Computed values

When Ta2WS2Se4 (space group P3m1) is calculated with vdW-DF2, the volume is 23.9 Å³/atom.
We ran DFT (r2SCAN) on NiGe2P3 (space group Cm) and found that its reflectance at 589 nm is 37.42 %, its refractive index at 589 nm is 3.378, its extinction coefficient at 589 nm is 1.557, its refractive index at 193 nm is 1.451 and its extinction coefficient at 193 nm is 2.545.
When LaBiS (space group P4/nmm) (under biaxial strain of -2.4% in the (001) plane, other dimensions fixed) is calculated with DFT-PBEsol (remark: doubtful: the k-mesh, or the interpolation on it, may be too coarse), the density of states within about 0.2 eV of the Fermi level is 0.121 states/eV per atom.
We ran DFT-PBEsol on B7NAs6 (space group I-4m2) and found that its energy of formation is 0.06 eV/atom.
We ran HLE17 on YbNbO4 (space group I41/amd) and found that its mean electron mass is 1.18 m_e.
We ran PBEsol+DMFT on TiAlO3 (space group R-3) ((0001) biaxial strain, ε = +1.5%) and found that its theoretical band gap is 0.00 eV.
We ran hybrid DFT (HSE06) on Hf3TiO8 (space group R-3m) (pressure: 12 GPa) and found that its change in volume is -3.883 %.
When gahnite (ZnAl2O4) is calculated with hybrid DFT (HSE06), the theoretical band gap is 5.93 eV.
We ran PET-OMat-S (machine-learned potential) on Ti4FeAl5 (space group P4/mmm) and found that its elastic constant C44 is 112.6 GPa, its Poisson's ratio (Hill average) is 0.247, its longitudinal speed of sound in a polycrystal is 7.125 km/s, its transverse speed of sound in a polycrystal is 4.131 km/s and its elastic Debye temperature is 549.0 K.
When Pb3ZrTiSnO9 (space group Cm) ((010) biaxial strain, ε = -0.5%) is calculated with mBJ, the theoretical smallest direct gap is 3.666 eV.
When AgCd2GaS4 (space group Pm) (lattice parameters set to AgCd2GaSe4 values) is calculated with DFT (r2SCAN), the mean distance to the nearest neighbour is 2.436 Å and the mean distance from the S site to its 4 nearest neighbours is 2.617 Å.
When YBi3Mo4N12 (space group C2) is calculated with hybrid DFT (HSE06), the theoretical band gap is 1.76 eV.
When Ca2HgO2Cl2 (space group C2/m) is calculated with DFT (r2SCAN), the density is 4.571 g/cm³, the mean distance to the nearest neighbour is 2.378 Å, the lattice constant a is 12.14 Å, the lattice constant b is 3.631 Å, the lattice constant c is 8.022 Å and the β of the conventional cell is 128.0 °.
We ran DFT-PBEsol on NiB4 (space group R-3m) ((0001) biaxial strain, ε = -0.8%) and found that its density of states within about 0.2 eV of the Fermi level is 0.171 states/eV per atom, its energy relative to the unstrained cell is 1.327 meV/atom and its mean in-plane stress, positive in tension is -3.336 GPa.
When TiSSe (space group I2_12_12_1) is calculated with PET-OMAD-S (machine-learned potential), the volume is 25.7 Å³/atom.
We ran DFT-PBEsol on CuAsN2 (space group I-42d) and found that its shear modulus (Hill average) is 68.33 GPa, its Young's modulus (Hill average) is 180.5 GPa, its elastic constant C11 is 221.8 GPa, its elastic constant C12 is 143.6 GPa, its elastic constant C13 is 136.3 GPa and its elastic constant C33 is 237.0 GPa.
When SrH2F4 (space group Fddd) (on the lattice of CaH2F4) is calculated with DFT (r2SCAN), the mean electron mass is 0.56 m_e.
We ran DFT (r2SCAN) on Fe6C3N2 (space group R-3m) (pressure: 2 GPa) and found that its lattice constant a is 3.164 Å, its lattice constant c is 34.15 Å, its density is 6.714 g/cm³, its mean distance to the nearest neighbour is 1.826 Å, its shortest distance from C to its first shell of neighbours is 1.828 Å and its longest distance from C to its first shell of neighbours is 1.996 Å.
We ran DFT (r2SCAN) on MgAuBi (space group P6_3/mmc) and found that its energy of formation is -0.06 eV/atom.
When CsNaMg2P2 (space group P4mm) is calculated with hybrid DFT (HSE06), the energy of formation is -0.67 eV/atom.
We ran GFN1-xTB (tight binding) on Al5As4Sb (space group Imm2) ((001) biaxial strain, ε = +3.6%) and found that its energy relative to the unstrained cell is 11.16 meV/atom and its mean in-plane stress, positive in tension is 2.038 GPa.
We ran HISS on Y4AsSb2Se (space group Imma) (Imma ordering, 62% unlike pairs) (remark: doubtful: it includes the strain energy of another functional's geometry) and found that its energy relative to the P2/m order is 20.85 meV/atom.
We ran hybrid DFT (HSE06) on Sc4AsTe4 (space group C2/m) and found that its theoretical band gap is 0.00 eV.
We ran r2SCAN+SOC on CrS (space group P6_3/mmc) (remark: not the ground state) and found that its net moment is 1.99 μB/atom.